Compound, Symmetry, Case, Functional, Remark, Result
Ge3SiC, Cm, "(010) surface, t_film = 5.5 Å", HSE06, doubtful: it includes the strain energy of another functional's geometry, surface energy γ 0.93 J m-2
InCu4Gd, F-43m, "neutral vacant In site (VIn), calculated in a cell of 24 atoms", HSE06, "doubtful: the k-mesh, or the interpolation on it, may be too coarse", net spin magnetic moment per cell 29.25 μ_B
ordered Zr0.5Ti0.5Te3, P-1, -, LDA, doubtful: it includes the strain energy of another functional's geometry, ΔE_mix vs. P21/m ZrTe3 and P21/m TiTe3 8.979 meV per atom
Ba2Pt5Si, I4mm, -, r2SCAN, -, D(E) averaged from about 0.4 eV below to about 0.4 eV above E_F 0.333 states/eV per atom
Cr3Co, Cmcm, -, MEAM (force field), -, VRH shear modulus G 74.95 GPa; polycrystalline Young's modulus (Hill) 194.5 GPa; Poisson's ratio (Hill) 0.297; polycrystalline longitudinal sound velocity 5.806 km s⁻¹; transverse acoustic velocity v_T in polycrystalline form 3.118 km s⁻¹; Debye temperature from elastic constants 458.2 K
Sn3AlLa4, Pmm2, "Cd incorporated on the Al sublattice (CdAl), 1 of 4 replaced", r2SCAN+SOC, doubtful: it includes the strain energy of another functional's geometry, energy of substitution 0.26 eV
YSc2N3, Pmmn, "(100) surface, 6.5 Å film", r2SCAN, -, VBM depth below vacuum 3.21 eV
MoW5Ta, Fmm2, "(010) surface, t_film = 11.2 Å", PBEsol, -, surface energy γ 3.40 J m-2
Cs2Mn3Se4, Ibam, "Fe substituting for Mn (site 1 of 2), 1 in 12", HSE06, not the ground state, calculated largest E_g near the Fermi energy 2.314 eV; calculated HOMO-LUMO energy gap ΔE_HL 2.314 eV; net spin magnetic moment per cell 59 μ_B; maximum spin magnetic moment on a single atom 4.591 μ_B
CrV2Ti2C5, R3m, "neutral vacant Ti site (Va_Ti) (site 2 of 2), calculated in a cell of 40 atoms", PBEsol, -, average outward displacement of the defect's nearest neighbors 0.004 Å; greatest distance moved by any host atom 0.191 Å
HfZrTa2Si2, I4mm, -, PET-OMat-S (machine-learned potential), -, wavenumber of the lowest-lying optical phonon at the Brillouin zone centre (negative if imaginary) 102.8 1/cm
TiHfN, P3m1, "neutral vacant Hf site (VHf), calculated in a cell of 27 atoms", r2SCAN+SOC, -, D(E) averaged from about 0.4 eV below to about 0.4 eV above E_F 0.702 states/eV per atom